According to r2SCAN meta-GGA, SnSi₅C₆ [C2, #5] (at 5 GPa) has a mean atomic volume of 10.9 Å³/atom.
At the SevenNet-0 (machine-learned potential) level, Ge₂CSe₆ [C222, #21] (at 1.5 GPa) shows a mean atomic volume of 30.9 Å³/atom.